Task: estimate the r²SCAN+rVV10 result for NaTl2SrBr5 (Cmc21).
Answer: Bader partial charge averaged over Na sites 0.86 e, Bader partial charge averaged over Tl sites 0.70 e, Bader partial charge averaged over Sr sites 1.58 e and Bader partial charge averaged over Br sites -0.77 e